Computed values

Calculations on the band of the Si-O stretch of OH bonded to Si (mixed with the motion of the slab's own bonds; the lower in wavenumber of 2 such; 2 modes per cell) at the reacting site after the step O-H* + SiMe2(NMe2)2 → O-SiMe2(NMe2)* + HNMe2 on hydroxylated α-cristobalite SiO2(101) (single silanols, 4.9 OH/nm²) (1.6 nm² cell) with rev-vdW-DF2 (remark: not checked against measurements; the product may have lower forms) yield an IR intensity per cell with the field normal to the surface of 99 km/mol.

Calculations on the band of the C-C stretch of CH2 bonded to C and Si (mixed with the rock of CH3 bonded to C; C-C stretch of CH3 bonded to C; one mode per cell) at the reacting site after the step Si-H* + Si(nPr)(OMe)3 → Si-Si(nPr)(OMe)2* + MeOH on dimerized Si(100) slab (2×1 reconstruction, one terminal H per dimer atom) (1.2 nm² cell) with PBEsol (remark: not checked against measurements; the product may have lower forms) yield an IR intensity per cell with the field normal to the surface of 1.5 km/mol.